Computed values

| Compound | Symmetry | Case | Method | Remark | Result | expt. |
|---|---|---|---|---|---|---|
| rhombohedral Y2ScAlN4 | R3m, no. 160 | - | PET-OMAD-S (machine-learned potential) | - | elastic constant C44 117.1 GPa | - |
| monoclinic Ru2Sb2TeS(001) surface | P21, no. 4 | 18.0-Å-thick slab | PBE | - | mean distance to the nearest neighbour 2.481 Å; distance between the film's outermost nuclei 16.98 Å; shortest distance between two atoms 2.243 Å | - |
| CuAu-ordered GaAs0.5P0.5 | - | - | GFN1-xTB (tight binding) | - | shear modulus (Hill average) 32.38 GPa; Young's modulus (Hill average) 82.89 GPa; energy of mixing from GaAs and GaP in the F-43m structure -20.54 meV/atom; Poisson's ratio (Hill average) 0.280; longitudinal speed of sound in a polycrystal 4.911 km/s; transverse speed of sound in a polycrystal 2.714 km/s | - |
| CdGeBrCl5 | - | sheet | PBE | doubtful: it includes the strain energy of another functional's geometry | energy of mixing from CdGeBr6 and CdGeCl6 as such sheets 0.876 meV/atom | - |
| monoclinic SnSSe | P21/m, no. 11 | atomically thin sheet, 1 ML | HSE06@PBE | - | calculated smallest direct gap 1.871 eV | - |
| rhombohedral Sb2Te3 | - | atomically thin sheet, 1 ML | r2SCAN+D3(BJ) | - | cleavage energy 0.33 J/m2 | - |
| M'-YTaO4 | P2/c | N substituting for O (3-fold site), 12.5% N | PBE | - | net spin moment of the cell 1 μB; largest spin moment on one atom 0.545 μB | - |
| hexagonal NbTiS4 | P-6m2, no. 187 | neutral Nb-on-Ti antisite defect, 24-atom simulation cell | PBE+D3(BJ) | doubtful | density of states within about 0.4 eV of the Fermi level 0.636 states/eV per atom | - |
| monoclinic MgGeO3(001) surface | C2/m, no. 12 | 6.2-Å-thick slab | LDA | doubtful: it includes the strain energy of another functional's geometry | surface energy 0.86 J/m2 | - |
| Ga6Te3Se2S | - | atomically thin sheet | PBEsol | doubtful | electron affinity 3.84 eV | - |
| rhombohedral Y3In2N5 | R-3m, no. 166 | In-site Zn, site fraction 1/6 | PBE | - | substitution energy 1.29 eV | - |
| anatase-type ZrO2(001) surface | I41/amd, no. 141 | 10.8-Å-thick slab | PBE | - | surface energy 1.11 J/m2 | ZrO2 (amorphous): mean surface energy 0.7 J/m² (surface enthalpy, derived from experimental data) |